## InGaO3 (R3c)
DFT (PBE) results
formation energy: -1.66 eV per atom

## titania (P4_2/nmc), lattice parameters set to HfO2 values
GW (G0W0@PBE) results
theoretical E_gap: 2.89 eV
lab value: TiO2 (TiO2(B)): band gap = 3.0 eV (n-type)

## alpha2-Ti3Ga
SevenNet-l3i5 (machine-learned potential) results
formation energy: -0.36 eV per atom

## ordered NbGa0.75Al0.25 (Pmmm)
MACE-MPA-0 (machine-learned potential) results
B_0: 173 GPa